Simulation summary

Crystal & Symmetry & Functional & V/N [Å3/atom] \\
\hline
PdAu$_3$Sn$_6$ & #156 & PBEsol & 23.2 \\